[DFT-PBE] Ba3 O9 Ta1 Ti2 (No. 123): a-axis lattice constant = 4.061 Å, c = 12.27 Å
[r2SCAN+D4] Al1 Ga1 N2 (No. 8), neutral nitrogen-site vacancy (site 1 of 4), under -3.6% of biaxial strain in the (100) plane ({0001} on the underlying hexagonal axes), 32-atom cell, from the pure elements (remark: doubtful: it includes the strain energy of another functional's geometry): formation enthalpy = 5.18 eV